Computed values

A neutral Ni interstitial in LaPtNiAl in R3m (32-atom cell, from the pure elements) was studied in vdW-DF2 (remark: doubtful: it includes the strain energy of another functional's geometry), where its ΔEf equals 0.83 eV. Within r²SCAN+D3(BJ), a neutral O vacancy (site 3 of 3) in BaGeAs2O8 in C2/m (36-atom cell, from the pure elements) (remark: doubtful: it includes the strain energy of another functional's geometry) is found to have a ΔEf of 3.14 eV. Within PET-MAD-S 1.6 (machine-learned potential), V_{Bi}^{0} in orthorhombic Sc5Si2Bi in Fmmm (32-atom supercell, elemental reference states) is found to have a ΔEf of 3.53 eV. Within r2SCAN meta-GGA, P_{N}^{0} (site 2 of 2) in tetragonal Ga4N3P in I-42m (32-atom supercell, elemental reference states) is found to have a ΔEf of 1.78 eV. A neutral P vacancy in CaPtP in P-3m1 (54-atom cell, from the pure elements) was studied in TM (remark: doubtful: it includes the strain energy of another functional's geometry), where its ΔEf equals 2.84 eV. Within HSE06 hybrid DFT, V_{B}^{0} (site 4 of 8) in monoclinic B8PAs6Sb in Cm (32-atom supercell, elemental reference states) (remark: doubtful: it includes the strain energy of another functional's geometry) is found to have a ΔEf of 1.93 eV. In_{i}^{0} in trigonal ordered InP0.5As0.375Sb0.125 in P3m1 (48-atom supercell, elemental reference states) was studied in r2SCAN meta-GGA, where its ΔEf equals 2.26 eV. A neutral Te vacancy (site 1 of 3) in Hg6SSe2Te3 in P1 (36-atom cell, from the pure elements) was studied in DFT-LDA (remark: doubtful: it includes the strain energy of another functional's geometry), where its ΔEf equals 1.84 eV. Within r²SCAN+rVV10, V_{Sr}^{0} (next to 4 F and 5 O) in tetragonal Sr2FeO3F in I4mm (28-atom supercell, elemental reference states) (remark: doubtful: it includes the strain energy of another functional's geometry) is found to have a ΔEf of 7.14 eV. Within DFT-LDA, a neutral Te vacancy (site 3 of 4) in Mo3VSe4Te4 in P1 (24-atom cell, from the pure elements) (remark: doubtful: it includes the strain energy of another functional's geometry) is found to have a ΔEf of 2.84 eV. Within vdW-DF2, Ni_{Ge}^{0} in orthorhombic Ni5Ge2 in Cccm (in the nickel-rich limit, using a cell of 28 atoms) (remark: doubtful: it includes the strain energy of another functional's geometry) is found to have a ΔEf of 0.25 eV. A neutral Hf-on-Ni antisite in Hf3TaNi2 in Fmm2 (36-atom cell, from the pure elements) was studied in DFT (PBEsol), where its ΔEf equals 2.56 eV. A neutral H interstitial in PtAuGa2 in P-3m1 (36-atom cell, from the pure elements) was studied in r²SCAN+SOC (remark: doubtful: it includes the strain energy of another functional's geometry), where its ΔEf equals 0.78 eV. V_{Hf}^{0} (next to 3 C and 3 N) in trigonal HfZrCN in P3m1 (32-atom supercell, elemental reference states) was studied in PET-MAD-S 1.6 (machine-learned potential), where its ΔEf equals 6.44 eV. Y_{Te}^{0} in trigonal Y6RhTe2 in P31m (27-atom supercell, elemental reference states) was studied in DFT (PBEsol), where its ΔEf equals 3.75 eV. Within MACE-MPA-0 (machine-learned potential), a neutral H interstitial in Zn4HfSnO8 in P2/m (28-atom cell, from the pure elements) is found to have a ΔEf of -0.42 eV. V_{S}^{0} (next to 4 Hg) in trigonal Hg3Zn3S2Se4 in P3m1 (48-atom supercell, elemental reference states) was studied in HSE06 hybrid DFT, where its ΔEf equals 1.41 eV. Within r2SCAN meta-GGA, a neutral Nb vacancy (site 1 of 2) in Nb3V2N5 in P-6m2 (40-atom cell, from the pure elements) is found to have a ΔEf of 3.83 eV. A neutral Ga vacancy (6-fold site) in Sr3Ni3Ga4 in R3m (30-atom cell, from the pure elements) was studied in DFT (PBEsol), where its ΔEf equals 1.81 eV. Within SevenNet-0 (machine-learned potential), V_{In}^{0} (site 2 of 2) in rhombohedral KYIn2Cl6 in R3 (30-atom supercell, elemental reference states) is found to have a ΔEf of 0.42 eV. A neutral Si-on-Ge antisite (next to 3 Ge, 2 Si, 2 Ti and 3 V) in Ti3VGe4Si4 in C2 (36-atom cell, from the pure elements) was studied in MACE-MPA-0 (machine-learned potential), where its ΔEf equals -0.16 eV. Within r²SCAN+D3(BJ), Cu_{i}^{0} in rhombohedral Ag4Cu3 in R3m (in the silver-rich limit, using a cell of 28 atoms) (remark: doubtful: it includes the strain energy of another functional's geometry) is found to have a ΔEf of 1.30 eV. V_{As}^{0} (site 1 of 2) in tetragonal CdAs2 in P4_12_12 (in the arsenic-rich limit, using a cell of 24 atoms) was studied in HSE06 hybrid DFT (remark: doubtful: it includes the strain energy of another functional's geometry), where its ΔEf equals 1.87 eV. Within r2SCAN meta-GGA, V_{Zn}^{0} in orthorhombic ordered Cd0.25Hg0.25Zn0.5Se in Pmm2 (32-atom supercell, elemental reference states) is found to have a ΔEf of 3.49 eV.